In-Zn-O in the amorphous phase (In:Zn at. ratio 1:3), In atom (bonded to 5 O; 2.79 Å from the defect) at interstitial H (charge -1; as a hydroxyl; nearest metals Zn at 2.6 Å, In at 2.7 Å, In at 2.8 Å, Zn at 2.9 Å and Zn at 2.9 Å) / r²SCAN (remark: such values missed their lab check, which had only other elements; a learned potential made the glass; it may ionize in a larger cell; metals trap two of the electrons, and in HSE06 such forms are almost never as stable as charge +1) / ¹¹⁵In quadrupole coupling C_Q (eQV_zz/h): 81 MHz / η_Q: 0.32
low-density a-InGaZnO4 (ρ = 5.53 g/cm³), In atom (bonded to 5 O at 2.07 to 2.21 Å), defect-free quenched configuration #7 / HSE06 on r2SCAN geometries (remark: such values missed their lab check, which had only other elements; a learned potential made the glass) / ¹¹⁵In quadrupole coupling C_Q (eQV_zz/h): 433 MHz